First-principles data

At the r²SCAN with half a core hole level, an O atom (neighbours Zn at 2.10 Å (which has 4 O), In at 2.11 Å (4 O), In at 2.28 Å (5 O), In at 2.42 Å (5 O); 2.45 Å from the defect) at an O vacancy (charge 0; the missing O was bonded to 3 In; nearest metals In at 1.7 Å, In at 1.8 Å, In at 2.1 Å, Zn at 3.1 Å and In at 3.2 Å) in amorphous InGaZnO₄ (1 eV broadening, energy scale calibrated to ZnO's measured peak) (remark: such values missed their lab check; a learned potential made the glass) shows a X-ray absorption onset E_onset at the O K edge (0.25 Mb criterion) of 530.28 eV, an E_centroid (O K-edge XAS, 528–548 eV) of 537.85 eV, a location of the 1st of 2 maxima in the O K-edge absorption cross-section of 532.0 eV and an O K-edge NEXAFS peak energy (2nd peak out of 2) of 537.4 eV.